Calculated properties

NaAgAl (Cmcm, no. 63) by DFT-r2SCAN → electrical resistivity due to phonon scattering at 300 K along the least resistive direction 7.05 μΩ cm, electrical resistivity anisotropy ratio (max/min) 6.58, ρph(77 K) from Ziman's formula with r2SCAN 1.88 μΩ cm, phonon-limited temperature coefficient of resistivity α (r2SCAN, 300 K) 0.36 % per K, τ_Drude (300 K, r2SCAN) 13.9 fs, plasma energy ħω_p (r2SCAN) 5.76 eV
LuTcMnAl (F4̄3m, no. 216) by DFT-PBE → volume 17 Å³/atom